With r2SCAN on r2SCAN+rVV10 geometries, we obtain for an N atom (bonded to 2 H and C, and to Si of the surface) of intact adsorbed aniline on surface of dried amorphous SiO$_2$, with exposed Si atoms under strain and 1.4 free OH per square nanometre (coverage 0.69 per nm²) (remark: one small patch, and a learned potential made the glass; the surface is metastable, as it has a lower form) a ground-state Bader charge of N of -1.37 e, a QTAIM charge of N in the presence of the core hole, including the hole's charge of -1.33 e and an increase in the adsorbate's Bader electron population with the core hole (an overestimate of the charge transfer) of 0.15.
Calculations on the B$_\text{Si}$–C$_\text{N}$ center in β-Si$_3$N$_4$ (charge 0, on the N site with 3 Si at 1.73 Å) with r²SCAN yield a Bader effective charge of an individual N atom at a distance of 3.0 Å from the defect center of -2.32 e, a Bader effective charge of an individual N atom at a distance of 3.2 Å from the defect center of -2.31 e, a mean Bader charge on 2 Si atoms at 3.2 Å from the defect centre of 3.08 e, a Bader effective charge of an individual Si atom at a distance of 3.4 Å from the defect center of 3.09 e, a mean Bader charge on 2 Si atoms at 3.5 Å from the defect centre of 3.06 e and a Bader effective charge of an individual N atom at a distance of 3.5 Å from the defect center of -2.31 e.
With r²SCAN, we obtain for the B$_\text{Al}$–H$_\text{i}$ center in AlN (charge -1) a mean Bader charge on 3 N atoms at 1.8 Å from the defect centre of -2.31 e, a mean Bader charge on 2 Al atoms at 2.1 Å from the defect centre of 2.40 e, a mean Bader charge on 2 Al atoms at 2.6 Å from the defect centre of 2.39 e, a mean Bader charge on 3 N atoms at 2.6 Å from the defect centre of -2.38 e, a Bader effective charge of an individual Al atom at a distance of 3.1 Å from the defect center of 2.40 e and a mean Bader charge on 2 Al atoms at 3.3 Å from the defect centre of 2.40 e.
Calculations on O$_\text{N}$ in GaN (charge +1, atom: N with 4 Ga at 1.92 to 1.96 Å, 3.2 Å from the defect) with r²SCAN yield a ground-state Bader charge of N of -1.61 e and a N Bader charge variation ΔQ with respect to the perfect lattice of 0.00 e.